First-principles data

Calculations on the recoil ejection of Cl from the surface of Cl-substituted H:Si(100)-(2×1) (3.4 Cl/nm² replacing H, originally one H per dimer atom) (1.18 nm² slab at 0 K, outermost Cl launched along the outward normal, 1 bond to substrate Si) with DFT (r2SCAN) (remark: this method missed its lab check on differences between elements' cohesive energies) yield an energy required to fully detach neutral Cl without re-optimisation of any atomic positions of 4.12 eV.

With r²SCAN+rVV10 on r²SCAN geometries, we obtain for the recoil ejection of Cl from the surface of Si<sub>0.5</sub>Ge<sub>0.5</sub>(100)(2×1) with one H at each end of every dimer, after taking up 0.8 × 10¹⁴ HCl/cm² (1.22 nm² slab at 0 K, outermost Cl launched along the outward normal, 1 bond to substrate Si) (remark: not checked against measurements) an energy required to fully detach neutral Cl without re-optimisation of any atomic positions of 4.25 eV.

With DFT (r2SCAN), we obtain for the recoil ejection of O from the surface of α-quartz SiO2(0001) with 9.7 F per nm² (kick along the outward normal to the O atom, which has 2 O-Si bonds to the surface and lies 1.87 Å below the highest atom, 1.44 nm² cell at 0 K) (remark: not checked against measurements) an energy required to fully detach neutral O without re-optimisation of any atomic positions of 9.51 eV.